Simulation summary

At the ωB97X-D3(BJ) level, gaseous CrF⁻ (quintet, anion of: chromium monofluoride) shows a Cr–F distance of 1.853 Å.
At the ωB97X-D3(BJ) level, gaseous CrF4⁺ (doublet, cation of: chromium tetrafluoride) shows a central atom–ligand distance d(Cr–F) of 1.631 Å, a smallest angle subtended at chromium by two bonded fluorine atoms of 105 deg and a maximum F-Cr-F angle of 112 deg.